Simulation summary

N1 Ti1 (Fm3̄m, #225), ordered alloy formed by replacing 1 out of every 8 Ti atoms with Mo, neutral Ti7MoN8 cell of symmetry Fm-3m, in tension along [100], other stresses relaxed by r2SCAN -> minimum Ti–N distance at maximum stress among atoms that are neighbors in the unstrained crystal 2.03 Å, maximum Ti–N bond length at peak stress (bonds as defined in the unstrained crystal) 2.44 Å, minimum Mo–N distance at maximum stress among atoms that are neighbors in the unstrained crystal 2.12 Å, maximum Mo–N bond length at peak stress (bonds as defined in the unstrained crystal) 2.46 Å